Simulation summary

compound & symmetry & system & theory & result \\
\hline
Y5PtAu4 & P4/mmm & (101) surface, 6.9 Å film & PBEsol & calculated band-gap energy 0.00 eV \\
IrZn2Ge & P63/mmc & (0001) surface, 16.4 Å film & rev-vdW-DF2 & vacuum work function 4.10 eV \\